Computed values

## monoclinic HfO<sub>2</sub>, mercury dopant on a hafnium site, lowest-energy configuration for each charge state
HSE06 results
remark: not checked against measurements
acceptor ionization energy (-1/0): 1.38 eV
rate of change with pressure of E<sub>T</sub> − E<sub>V</sub> for the (0/-1) level: -7 meV/GPa
rate of change with pressure of E<sub>C</sub> − E<sub>T</sub> for the (0/-1) level: 7 meV/GPa